{"compound": "m-HfO2", "system": "pair made of a S substitutional on O and a H interstitial, O site, CN = 3 (Hf), d_avg = 2.08 Å, M = 1 μB (q = +2), 0 μB (q = +1)", "method": "HSE06", "remark": "it has rearranged away from the named sites; one charge is never the lowest (negative U); the host also self-traps holes; such energies were too low in their lab check", "photon energy of vertical emission on hole capture at charge +1, if radiative [eV]": 0.27, "vertical optical transition energy for hole ionization at q = +2 [eV]": 2.81}
{"compound": "rutile TiO2", "space_group": "P42/mnm", "system": "Co on Ti's site, net spin 4 μB at charge -1 and 3 μB at charge -2", "method": "r2SCAN", "remark": "the spin is unsure; a lower electronic state was found; depends on the cell's size; the host also self-traps holes; such energies were too low in their lab check", "photon energy of vertical emission on hole capture at charge -2, if radiative [eV]": 0.28, "vertical optical transition energy for hole ionization at q = -1 [eV]": 1.46}
{"compound": "3C-SiC", "space_group": "F-43m, cubic", "system": "Cl substitutional on C, spin magnetic moments of 0 and 1 μB in charge states +3 and +2, respectively", "method": "HISS", "remark": "such values missed their lab check", "vertical emission energy for recombination of a conduction band electron with the defect in charge state +3 [eV]": 0.71, "vertical electron photoionization energy of the defect in charge state +2 [eV]": 0.98, "photon energy of vertical emission on hole capture at charge +2, if radiative [eV]": 1.77, "vertical optical transition energy for hole ionization at q = +3 [eV]": 2.05}
{"compound": "beta-Ga2O3", "space_group": "C2/m", "system": "K on Ga's site, on the Ga site with 6 O neighbours at a mean 2.00 Å, net spin 1 μB at charge -1 and 0 μB at charge -2", "method": "r2SCAN", "remark": "one charge is never the lowest (negative U); the host also self-traps holes; such energies were too low in their lab check", "photon energy of vertical emission on hole capture at charge -2, if radiative [eV]": 0.33, "vertical optical transition energy for hole ionization at q = -1 [eV]": 1.90}
{"compound": "hafnon (HfSiO4)", "system": "Co substitutional on Hf, spin magnetic moments of 5 and 4 μB in charge states 0 and -1, respectively", "method": "HSE06", "remark": "such energies were too low in their lab check", "vertical emission energy for recombination of a conduction band electron with the defect in charge state 0 [eV]": 5.09, "vertical electron photoionization energy of the defect in charge state -1 [eV]": 7.20, "vertical optical transition energy for hole ionization at q = 0 [eV]": 2.16}
{"compound": "cubic Sc2O3", "space_group": "Ia-3, cubic", "system": "N substitutional on O, spin magnetic moments of 1 and 0 μB in charge states 0 and -1, respectively", "method": "r2SCAN", "remark": "such energies were too low in their lab check", "vertical emission energy for recombination of a conduction band electron with the defect in charge state 0 [eV]": 1.89, "vertical electron photoionization energy of the defect in charge state -1 [eV]": 3.96, "photon energy of vertical emission on hole capture at charge -1, if radiative [eV]": 0.47, "vertical optical transition energy for hole ionization at q = 0 [eV]": 2.54}
{"compound": "zinc-blende GaAs", "space_group": "F-43m", "system": "Sb on Ga's site, net spin 0 μB at charge +2 and 1 μB at charge +1", "method": "r2SCAN", "remark": "such energies were too low in their lab check", "vertical emission energy for recombination of a conduction band electron with the defect in charge state +2 [eV]": 0.30, "vertical electron photoionization energy of the defect in charge state +1 [eV]": 0.63, "photon energy of vertical emission on hole capture at charge +1, if radiative [eV]": 0.33, "vertical optical transition energy for hole ionization at q = +2 [eV]": 0.66}
{"compound": "GaP", "system": "H interstitial, net magnetization 0 μB (q = +1), 1 μB (q = 0), metastable geometry for q = +1", "method": "HISS", "remark": "one charge is never the lowest (negative U); such values missed their lab check", "vertical emission energy for recombination of a conduction band electron with the defect in charge state +1 [eV]": 0.67, "vertical electron photoionization energy of the defect in charge state 0 [eV]": 1.55, "photon energy of vertical emission on hole capture at charge 0, if radiative [eV]": 0.99, "vertical optical transition energy for hole ionization at q = +1 [eV]": 1.87}
{"compound": "cubic diamond (C)", "system": "Nb at a substitutional site, spin magnetic moments of 1 and 2 μB in charge states 0 and -1, respectively", "method": "HISS", "remark": "such values missed their lab check", "vertical emission energy for recombination of a conduction band electron with the defect in charge state 0 [eV]": 1.83, "vertical electron photoionization energy of the defect in charge state -1 [eV]": 1.94, "photon energy of vertical emission on hole capture at charge -1, if radiative [eV]": 4.08, "vertical optical transition energy for hole ionization at q = 0 [eV]": 4.19}
{"compound": "wurtzite GaN", "space_group": "P63mc", "system": "As on N's site next to As on N's site, net spin 0 μB at charge +2 and 1 μB at charge +1", "method": "HISS", "remark": "such values missed their lab check", "vertical emission energy for recombination of a conduction band electron with the defect in charge state +2 [eV]": 1.52, "vertical electron photoionization energy of the defect in charge state +1 [eV]": 3.59, "photon energy of vertical emission on hole capture at charge +1, if radiative [eV]": 0.47, "vertical optical transition energy for hole ionization at q = +2 [eV]": 2.53}
{"compound": "AlN", "system": "pair made of a Ga substitutional on Al and a N-site vacancy, spin magnetic moments of 0 and 1 μB in charge states +3 and +2, respectively", "method": "r2SCAN", "remark": "such energies were too low in their lab check", "vertical emission energy for recombination of a conduction band electron with the defect in charge state +3 [eV]": 3.58, "vertical optical transition energy for hole ionization at q = +3 [eV]": 1.33}
{"compound": "hexagonal La2O3", "space_group": "P-3m1", "system": "N on O's site, net spin 0 μB at charge +1 and 1 μB at charge 0, in a metastable form at charge +1", "method": "DD-r²SCAN", "remark": "one charge is never the lowest (negative U); a lower electronic state was found; such values missed their lab check", "vertical emission energy for recombination of a conduction band electron with the defect in charge state +1 [eV]": 0.11}
{"compound": "ordered Hf0.5Zr0.5O2", "space_group": "Pc, monoclinic", "system": "O self-interstitial, spin magnetic moments of 1 and 0 μB in charge states +1 and 0, respectively", "method": "HISS", "remark": "one charge is never the lowest (negative U); such values missed their lab check", "vertical emission energy for recombination of a conduction band electron with the defect in charge state +1 [eV]": 3.75}
{"compound": "α-quartz GeO2", "space_group": "P3121", "system": "Y on Ge's site, net spin 2 μB at charge +1 and 1 μB at charge 0", "method": "HSE06", "remark": "it has rearranged away from the named sites; the same atoms are lower as another defect; the spin is unsure; such energies were too low in their lab check", "vertical emission energy for recombination of a conduction band electron with the defect in charge state +1 [eV]": 2.63, "vertical electron photoionization energy of the defect in charge state 0 [eV]": 5.47, "photon energy of vertical emission on hole capture at charge 0, if radiative [eV]": 0.11, "vertical optical transition energy for hole ionization at q = +1 [eV]": 2.95}
{"compound": "alpha-Al2O3", "system": "Bi substitutional on Al, spin magnetic moments of 1 and 0 μB in charge states -1 and -2, respectively", "method": "DD-r²SCAN", "remark": "such values missed their lab check", "vertical emission energy for recombination of a conduction band electron with the defect in charge state -1 [eV]": 0.19, "vertical electron photoionization energy of the defect in charge state -2 [eV]": 3.38, "photon energy of vertical emission on hole capture at charge -2, if radiative [eV]": 6.77, "vertical optical transition energy for hole ionization at q = -1 [eV]": 9.96}
{"compound": "ZnTe", "system": "Zn-site vacancy, spin magnetic moments of 0 and 1 μB in charge states 0 and -1, respectively", "method": "DD-r²SCAN", "remark": "the spin is unsure; such values missed their lab check", "vertical emission energy for recombination of a conduction band electron with the defect in charge state 0 [eV]": 0.66, "vertical optical transition energy for hole ionization at q = 0 [eV]": 1.83}